formula & space group & system & method & remark & surface energy γ [J/m²] \\
\hline
AlB2P2As & I-4m2 & (100) surface, 6.9 Å film & HSE06 & doubtful: it includes the strain energy of another functional's geometry & 1.22 \\
Na3H2I & Immm & (010) surface, 9.4 Å film & MACE-MPA-0 (machine-learned potential) & - & 0.25 \\
LaLuO3(0001) surface & R-3 & 10.2 Å thick layer & r²SCAN & - & 1.03 \\
V3Si2(100) surface & P4/mbm & 6.3 Å thick layer & LDA & doubtful: it includes the strain energy of another functional's geometry & 3.17 \\
Y3Ag2Al(10-10) surface & P-3m1 & 4.4 Å thick layer & HSE06 & doubtful: it includes the strain energy of another functional's geometry & 1.13 \\
Nb2Co3Al(10-10) surface & P6_3/mmc & 4.2 Å thick layer & MACE-MPA-0 (machine-learned potential) & - & 2.50 \\
Sr2Pb & Pnma & (110) surface, 9.1 Å film & vdW-DF3-opt2 & doubtful: it includes the strain energy of another functional's geometry & 0.66 \\
ZnMoF6(11-20) surface & R-3 & 7.8 Å thick layer & HSE12s & doubtful: it includes the strain energy of another functional's geometry & 0.72 \\
V2CrMn(110) surface & Fm-3m & 4.0 Å thick layer & HISS & doubtful: it includes the strain energy of another functional's geometry & 3.72 \\
SrAg3Ga(100) surface & I4mm & 9.4 Å thick layer & HSE06 & doubtful: it includes the strain energy of another functional's geometry & 0.71 \\
W3Mo2Ge2Si8(110) surface & C2/m & 7.8 Å thick layer & HSE06 & doubtful: it includes the strain energy of another functional's geometry & 2.62 \\
Au2AgZn(11-20) surface & R-3m & 7.2 Å thick layer & LDA & doubtful: it includes the strain energy of another functional's geometry & 1.72 \\
Au8In & C2/m & (100) surface, 8.6 Å film & LDA & doubtful: it includes the strain energy of another functional's geometry & 1.66 \\
BaCaZn(110) surface & I4mm & 13.6 Å thick layer & optB86b-vdW & doubtful: it includes the strain energy of another functional's geometry & 0.54 \\
trirutile Cr2WO6(100) surface & - & 9.1 Å thick layer & HSE06 & not the ground state & 1.33 \\
AgZnGa(11-20) surface & P3m1 & 8.8 Å thick layer & PBEsol & - & 0.86 \\